[PBEsol] alpha-PbF2 in Pnma, (001) surface, 11.5 Å film: VBM depth below vacuum = 6.36 eV
[PBEsol] Ba4CdSnAs4 in Cm: mean atomic volume = 32.1 Å³/atom
[PBE] Si2GeSn in P3m1, neutral Sn-on-Si antisite (next to 3 Ge and 1 Si), 32-atom cell: density of states N(E) averaged over approximately EF ± 0.4 eV = 0.091 states/eV per atom
[PBEsol] Fe2Co5 in C2/m, no. 12, (100) surface, 4.1 Å thick film: E_surf = 2.70 J/m^2
[PBE] Na3Li3Sb2 in P3m1: lattice parameter a = 5.070 Å, cell parameter along the c axis = 8.964 Å, ρ = 2.773 g/cm^3, mean nearest-neighbour distance = 2.946 Å, minimum interatomic distance = 2.923 Å
[PBEsol] LuTe2 in P4/nmm, neutral Lu interstitial, 24-atom cell: density of states N(E) averaged over approximately EF ± 0.4 eV = 0.353 states/eV per atom
[r2SCAN+D3(BJ)-ATM] ordered GaTe0.5Se0.5 in R3m, no. 160, two-dimensional crystal, 1L: cleavage energy Ecl = 0.21 J/m^2
[PBE] Pb3Se2Te in Immm, no. 71, (100) surface, 4.5 Å thick film: mean nearest-neighbour distance = 2.895 Å, slab thickness between the outermost nuclei = 2.475 Å, minimum interatomic distance = 2.849 Å